First-principles data

DFT-r2SCAN predicts that RhBeAl in P4/nmm, No. 129 has a ΔHf of -0.6 eV/atom.
r2SCAN+rVV10 predicts that RbY2SbS5 in C2/m, No. 12 has a ΔHf of -1.7 eV/atom.
DFT-PBE predicts that LaYbO2 in R-3m, No. 166 has a ΔHf of -2.8 eV/atom.
r2SCANh gives TiRhZnAl in F-43m, No. 216 a ΔHf of -0.8 eV/atom.
r2SCAN+rVV10 predicts that La2SnTe3 in P21/m has a ΔHf of -1.5 eV/atom.
DFT-r2SCAN predicts that LiN2 in P6_3/mmc, No. 194 has a ΔHf of -0.3 eV/atom.
r2SCAN+U gives He2FeZrF6 in I4/mmm, No. 139 a ΔHf of -2.8 eV/atom.
DFT-r2SCAN gives KMn4AsSe3 in I-4m2 a ΔHf of -0.9 eV/atom.
DFT-PBE predicts that SrPtBiH in P3m1 has a ΔHf of -0.6 eV/atom.
DFT-r2SCAN gives ordered Rb0.5K0.5FeO2 in P2_1, No. 4 a ΔHf of -1.8 eV/atom.
DFT-PBE predicts that BiAlSiO5 in P-1, No. 2 has a ΔHf of -2.3 eV/atom.
DFT-PBE gives MoPt2 in Immm, No. 71 a ΔHf of -0.4 eV/atom.
r2SCAN+rVV10 predicts that Li2MgCdBi2 in P-4m2 has a ΔHf of -0.4 eV/atom.
DFT-r2SCAN predicts that K3Ba3Bi2Sb in Imm2, No. 44 has a ΔHf of -0.9 eV/atom.
HSEsol predicts that BaAg2SnTe4 in I222 has a ΔHf of -0.6 eV/atom.
DFT-r2SCAN predicts that BiThO3F in P4/nmm, No. 129 has a ΔHf of -3.0 eV/atom.
DFT-r2SCAN predicts that NiAs-type LaI has a ΔHf of -1.3 eV/atom.
DFT-r2SCAN gives Zr2NiP2 in P6_3/mmc, No. 194 a ΔHf of -1.4 eV/atom.
r2SCAN+rVV10 gives KTl5S3 in R3, No. 146 a ΔHf of -0.6 eV/atom.
DFT-r2SCAN predicts that NiPdGe2 in Pmc2_1, No. 26 has a ΔHf of -0.3 eV/atom.
r2SCAN+U predicts that Ba2ScUO6 in Fm-3m, No. 225 has a ΔHf of -3.6 eV/atom.
DFT-r2SCAN predicts that Lu3O4Cl in R-3m, No. 166 has a ΔHf of -3.6 eV/atom.
HSEsol predicts that TlAuSe2 in P4/mbm, No. 127 has a ΔHf of -0.2 eV/atom.
DFT-r2SCAN predicts that NiMnO3 in R3c has a ΔHf of -1.7 eV/atom.
DFT-PBE gives BaZnSbH in P3m1 a ΔHf of -0.7 eV/atom.
DFT-r2SCAN gives Li5Cr2H13 in C2/m a ΔHf of -0.2 eV/atom.
DFT-r2SCAN predicts that La2Mn2Br in P6_3/mmc, No. 194 has a ΔHf of -0.6 eV/atom.
rev-vdW-DF2 predicts that Cs2Ta3I5Br4 in C2/m, No. 12 has a ΔHf of -1.0 eV/atom.
DFT-PBE gives La3RuC4 in Immm a ΔHf of -0.1 eV/atom.
DFT-r2SCAN predicts that B4CO4 in I-4, No. 82 has a ΔHf of -1.8 eV/atom.
DFT-r2SCAN predicts that ScMoB4 in Cmcm, No. 63 has a ΔHf of -0.7 eV/atom.
DFT-PBE gives LiGaSn in F-43m, No. 216 a ΔHf of -0.2 eV/atom.